First-principles data

Mg2RhIn2 (No. 141); DFT-r2SCAN; reflectance trough wavelength 390 nm; reflectance R(λ_dip) 53 %
Ag6GaSb (No. 123); DFT-r2SCAN; reflectance trough wavelength 520 nm; reflectance R(λ_dip) 57 %
Yb (No. 194); DFT-r2SCAN; reflectance trough wavelength 690 nm; reflectance R(λ_dip) 55 %
Ta2RuB2 (No. 127); DFT-r2SCAN; reflectance trough wavelength 420 nm; reflectance R(λ_dip) 47 %